Simulation summary

formula, case, theory, remark, initial-state In 1s core-level binding energy shift relative to the In average in the defect-free film [eV], defect-induced initial-state shift in the In 1s binding energy of the same atom [eV]
amorphous In-Ga-O with In:Ga = 2:1, "In atom (bonded to 5 O; 2.02 Å from the defect) at an O vacancy (charge +2; the missing O was bonded to 2 In and 1 Ga; nearest metals Ga at 2.0 Å, In at 2.0 Å, In at 2.5 Å, In at 3.4 Å and In at 3.4 Å)", DFT-r2SCAN, "not checked against measurements; a learned potential made the glass; without the cell's charged background, about 0.2 eV higher per unit of positive charge; with the core hole its sign may differ", 0.31, 0.19
amorphous In-Ga-Zn-O (In:Ga:Zn = 3:2:1), "In atom (bonded to 6 O; 3.54 Å from the defect) at an O vacancy holding one H (charge +1; as H on metal; the missing O was bonded to 2 In and 2 Ga; nearest metals Ga at 1.8 Å, Ga at 2.1 Å, In at 2.5 Å, In at 2.6 Å and In at 3.6 Å)", DFT-r2SCAN, "not checked against measurements; a learned potential made the glass; without the cell's charged background, about 0.2 eV higher per unit of positive charge; with the core hole its sign may differ", -0.46, -0.08
amorphous In-Ga-O with In:Ga = 1:1, "In atom (bonded to 5 O; 3.69 Å from the defect) at interstitial H (charge -1; as H on metal; nearest metals Ga at 1.8 Å, In at 1.9 Å, In at 3.0 Å, In at 3.6 Å and In at 3.7 Å)", DFT-r2SCAN, "not checked against measurements; a learned potential made the glass; usually not the lowest form at this charge; includes a lasting rearrangement of the glass; without the cell's charged background, about 0.2 eV higher per unit of positive charge; with the core hole its sign may differ", 0.06, -0.02
amorphous In-Ga oxide (In:Ga = 3:1), "In atom (bonded to 5 O; 3.93 Å from the defect) at two interstitial H from a split H2 (charge 0; as one H on metal and a hydroxyl; the metals nearest to either H are In at 1.9 Å, In at 2.4 Å, Ga at 2.4 Å, In at 2.5 Å and In at 2.9 Å)", DFT-r2SCAN, not checked against measurements; a learned potential made the glass; with the core hole its sign may differ, 0.25, 0.07
amorphous In-Ga-Zn-O (In:Ga:Zn = 4:1:1), "In atom (with a share of the trapped electrons; neighbours O at 2.08, 2.15 and 2.16 Å; nearest metal Zn at 2.74 Å; 1.78 Å from the defect) at an O vacancy with one H 4.2 Å away (charge -1; as H on metal; the missing O was bonded to 1 In and 2 Ga; the metals nearest to the vacant site are Zn at 1.7 Å, In at 1.8 Å, In at 2.3 Å, In at 2.4 Å and Ga at 3.5 Å)", DFT-r2SCAN, "not checked against measurements; a learned potential made the glass; metals trap two of the electrons, and in HSE06 such forms are almost never as stable as charge +1; without the cell's charged background, about 0.2 eV higher per unit of positive charge; with the core hole its sign may differ", 0.66, 0.27
amorphous In-Ga-Zn-O (In:Ga:Zn = 2:1:3), "In atom (bonded to 5 O; to 6 O without the defect; 2.30 Å from the defect) at an O vacancy (charge 0; the missing O was bonded to 2 In and 2 Zn; nearest metals In at 1.6 Å, Zn at 1.8 Å, In at 2.3 Å, Zn at 2.5 Å and Zn at 3.4 Å)", DFT-r2SCAN, not checked against measurements; a learned potential made the glass; with the core hole its sign may differ, 0.37, 0.40
amorphous In-Zn-O with In:Zn = 5:1, "In atom (bonded to 5 O and 1 H; to 6 O without the defect; 2.27 Å from the defect) at interstitial H (charge -1; as H on metal; nearest metals In at 1.8 Å, In at 2.3 Å, In at 2.4 Å, In at 3.6 Å and In at 3.7 Å)", DFT-r2SCAN, "not checked against measurements; a learned potential made the glass; usually not the lowest form at this charge; includes a lasting rearrangement of the glass; without the cell's charged background, about 0.2 eV higher per unit of positive charge; with the core hole its sign may differ", -0.03, 0.10
amorphous In-Zn-O with In:Zn = 2:1, "In atom (bonded to 5 O; 3.94 Å from the defect) at an O vacancy with one H 3.8 Å away (charge -1; as H on metal; the missing O was bonded to 3 In and 1 Zn; the metals nearest to the vacant site are Zn at 1.8 Å, In at 1.8 Å, In at 2.2 Å, Zn at 2.9 Å and In at 3.2 Å)", DFT-r2SCAN, "not checked against measurements; a learned potential made the glass; it may ionize in a larger cell; metals trap two of the electrons, and in HSE06 such forms are almost never as stable as charge +1; without the cell's charged background, about 0.2 eV higher per unit of positive charge; with the core hole its sign may differ", 0.49, 0.00